With r²SCAN, we obtain for a (210)-oriented Ni$_{4}$HfSi$_{2}$ surface [P4$_{2}$/mnm, tetragonal] (spin-paired calculation) an E$_{vac}$ − E$_{F}$ of 4.3 eV.
Calculations on a (221)-oriented Pt$_{3}$Mg surface [Pm$\bar{3}$m, cubic] with r2SCAN+rVV10 yield an E$_{vac}$ − E$_{F}$ of 4.7 eV.
With GGA-PBEsol, we obtain for a (100)-oriented AlRuTi$_{2}$ surface [Pmma, orthorhombic] an E$_{vac}$ − E$_{F}$ of 4.3 eV.
Calculations on a (010)-oriented PtCo$_{2}$Ge$_{4}$As$_{2}$ surface [P2$_{1}$/c, monoclinic] with r²SCAN yield an E$_{vac}$ − E$_{F}$ of 4.7 eV.
With r²SCAN, we obtain for a (0001)-oriented Ti$_{14}$Na$_{6}$N$_{21}$ surface [P$\bar{3}$, trigonal] an E$_{vac}$ − E$_{F}$ of 1.4 eV.
Calculations on the (001) surface of Ta5Se2 [I4/mmm] with r2SCAN+rVV10 yield an E$_{vac}$ − E$_{F}$ of 3.9 eV.
Calculations on the (210) surface of PdPt3Hg4 [P4/mmm] with GGA-PBEsol yield an E$_{vac}$ − E$_{F}$ of 4.7 eV.
Calculations on a (101)-oriented PtWSi$_{4}$ surface [Cmce, orthorhombic] with r²SCAN yield an E$_{vac}$ − E$_{F}$ of 4.8 eV.